First-principles data

We ran r2SCAN+rVV10 on a SnSiSeTe monolayer of the SnS structure type whose top side carries Si and Te and whose bottom side carries Sn and Se (uniform polarization reversal at fixed lattice, s is the path length over all atoms) (remark: not checked against measurements; the gap closes away from the polar form, so it's sensitive to the k-mesh) and found that its energy relative to the start at s = 0.7 Å is 100.1 meV per 4-atom cell, its energy relative to the start at s = 0.87 Å is 33.8 meV per 4-atom cell and its energy relative to the start at s = 1.03 Å is 0.0 meV per 4-atom cell. We ran DFT-HSE06 on the vacancy-vacancy pair (V_Si–V_O) in zircon-type ZrSiO4 (charge -1, spin 1/2, about C1 symmetry, nucleus: Zr with 8 O at 1.92 to 2.38 Å, 4.51 Å from the atom with the most spin) (remark: this charge is never the stable one; the isotropic part lacks core polarization) and found that its axial ⁹¹Zr hyperfine coupling b (A∥ = a + 2b) is -0.69 MHz.